Crystal; Symmetry; Case; Functional; Remark; Result
(100) tetragonal ordered MgTe0.75Se0.25 surface; P-4m2, tetragonal; -; r2SCAN meta-GGA; -; surface energy 0.40 J/m²
ZrCu2Al5; I4/mmm; -; r2SCAN, for the best-conducting or the mean polarisation; above a zero of ε1 at 1.69 eV that is too damped to count; energy of the lowest plasmon for the best-conducting or the mean polarisation 16.81 eV
orthorhombic GeIrNdSi; Cmcm, orthorhombic; -; r2SCAN, for the best-conducting or the mean polarisation; above a zero of ε1 at 2.49 eV that is too damped to count; energy of the lowest plasmon for the best-conducting or the mean polarisation 16.72 eV
hexagonal AuGeSc; P63mc, hexagonal; -; r2SCAN meta-GGA; -; magnetic moment 0.00 μB per atom
cubic InS; Fm-3m, cubic; -; r2SCAN+rVV10; -; "plasma frequency along a 6.46 eV; plasma frequency along b 6.46 eV; plasma frequency along c 6.46 eV; highest plasma frequency of any direction 6.46 eV"
α-BW; I41/amd, tetragonal; -; DFT-LDA; -; magnetic moment 0.00 μB per atom
Hf2ZrAlN; Cmcm; (010) surface; r2SCAN meta-GGA; -; surface energy 2.29 J/m²
tetragonal O17Pb15Ti; I4mm, tetragonal; -; r2SCAN meta-GGA; -; magnetic moment 0.00 μB per atom
CsAu3Pb4; Cmcm; -; Meep, on r2SCAN; -; "wire-grid extinction ratio at 365 nm 20.0 dB; wire-grid transmittance at 365 nm 65 %"
monoclinic O7Sc2Ti2; C2/m, monoclinic; -; r2SCAN meta-GGA; -; magnetic moment 0.00 μB per atom
monoclinic Al5P3Se3; Cm, monoclinic; -; HSE06 hybrid DFT; -; magnetic moment 0.00 μB per atom
(101) tetragonal NbTi2Zn surface; I4/mmm, tetragonal; -; r2SCAN+rVV10; -; surface energy 2.31 J/m²
orthorhombic As2Se5; Fdd2, orthorhombic; -; r2SCAN meta-GGA; -; magnetic moment 0.00 μB per atom
(130) orthorhombic Hf3NZn surface; Cmcm, orthorhombic; -; r2SCAN+rVV10; -; surface energy 2.21 J/m²
orthorhombic Bi2O5Si; Cmc21, orthorhombic; -; a fit to the RPA's screening (on r2SCAN's bands); -; inverse range of the screening 1.34 Å⁻¹
tetragonal Mg4Sn2Sr; P42/mnm, tetragonal; -; r2SCAN+rVV10, with independent particles; -; "film's extinction coefficient k at 193 nm 1.81; film's refractive index n at 193 nm 0.53"